Q: What does HSE06 on r²SCAN geometries give for an O atom (bonded to 3 Zn; 2.77 Å from the defect) at interstitial H (charge -1; as a hydroxyl; nearest metals Zn at 2.5 Å, Zn at 2.5 Å, Zn at 3.3 Å, Zn at 3.4 Å and Zn at 3.6 Å) in amorphous gallium zinc oxide with an atomic Ga:Zn ratio of 1:5 (remark: such values missed their lab check; a learned potential made the glass; it may ionize in a larger cell; metals trap two of the electrons, and in HSE06 such forms are almost never as stable as charge +1)?
A: The quadrupole coupling C_Q of ¹⁷O is 4.23 MHz.

Task: estimate the r²SCAN result for an O atom (bonded to 3 Ga; 3.13 Å from the defect) at an O vacancy with one H 2.5 Å away (charge -1; as H on metal; the missing O was bonded to 3 Ga; the metals nearest to the vacant site are Ga at 1.1 Å, Ga at 1.6 Å, Ga at 2.5 Å, Ga at 3.1 Å and Ga at 3.4 Å) in glassy Ga$_2$O$_3$ (remark: such values missed their lab check; a learned potential made the glass; metals trap two of the electrons).
Answer: quadrupole coupling C_Q of ¹⁷O 6.16 MHz and field-gradient asymmetry η 0.42

Task: estimate the LAK on r²SCAN geometries result for an O atom (bonded to 2 In and 2 Zn at 1.96 to 2.23 Å) in amorphous In-Zn oxide (In:Zn = 1:2) (defect-free, quenched sample 4) (remark: such values missed their lab check; a learned potential made the glass).
Answer: quadrupole coupling C_Q of ¹⁷O -2.23 MHz

Task: estimate the HSE06 on r²SCAN geometries result for an O atom (bonded to 1 In and 2 Ga; 3.43 Å from the defect) at interstitial H (charge -1; as H on metal; nearest metals Ga at 1.8 Å, In at 2.0 Å, In at 2.1 Å, Ga at 3.0 Å and Ga at 3.6 Å) in amorphous In-Ga oxide (In:Ga = 1:2) (remark: such values missed their lab check; a learned potential made the glass; usually not the lowest form at this charge).
Answer: quadrupole coupling C_Q of ¹⁷O 5.29 MHz

Q: What does HSE06 on r²SCAN geometries give for an O atom (bonded to 1 In and 3 Ga; to 1 In and 2 Ga without the defect; 3.20 Å from the defect) at an O vacancy holding two H (charge +2; as one H on metal and a hydroxyl; the missing O was bonded to 2 Ga and 1 Zn; nearest metals Ga at 1.8 Å, Ga at 1.9 Å, Zn at 2.6 Å, Ga at 2.9 Å and Ga at 3.7 Å) in amorphous In-Ga-Zn-O (In:Ga:Zn = 1:4:1) (remark: such values missed their lab check; a learned potential made the glass)?
A: The quadrupole coupling C_Q of ¹⁷O is 3.44 MHz.

Task: estimate the HSE06 on r²SCAN geometries result for an O atom (bonded to 2 Ga and 1 Zn; 3.57 Å from the defect) at interstitial H (charge +1; as a hydroxyl; nearest metals Zn at 2.3 Å, Zn at 2.4 Å, Ga at 2.4 Å, Ga at 2.5 Å and In at 3.0 Å) in amorphous In-Ga-Zn-O (In:Ga:Zn = 2:3:1) (remark: such values missed their lab check; a learned potential made the glass; the sign means little, as η is near 1).
Answer: quadrupole coupling C_Q of ¹⁷O -3.75 MHz

Task: estimate the LAK on r²SCAN geometries result for an O atom (bonded to 3 In and 1 Zn; 3.78 Å from the defect) at an O vacancy holding one H (charge -1; as H on metal; the missing O was bonded to 3 In and 1 Zn; nearest metals In at 1.8 Å, In at 2.2 Å, Zn at 2.2 Å, In at 2.3 Å and Zn at 3.7 Å) in amorphous In-Ga-Zn-O (In:Ga:Zn = 2:1:2) (remark: such values missed their lab check; a learned potential made the glass; it may ionize in a larger cell; metals trap two of the electrons, and in HSE06 such forms are almost never as stable as charge +1).
Answer: quadrupole coupling C_Q of ¹⁷O 1.74 MHz

Task: estimate the LAK on r²SCAN geometries result for an O atom (bonded to 2 In and 2 Zn; 2.99 Å from the defect) at an O vacancy holding one H (charge -1; as H on metal; the missing O was bonded to 4 In; nearest metals In at 1.8 Å, In at 1.9 Å, In at 2.1 Å, In at 2.8 Å and Ga at 3.7 Å) in amorphous In-Ga-Zn oxide (In:Ga:Zn = 5:1:3) (remark: such values missed their lab check; a learned potential made the glass; it may ionize in a larger cell; metals trap two of the electrons, and in HSE06 such forms are almost never as stable as charge +1).
Answer: quadrupole coupling C_Q of ¹⁷O 2.28 MHz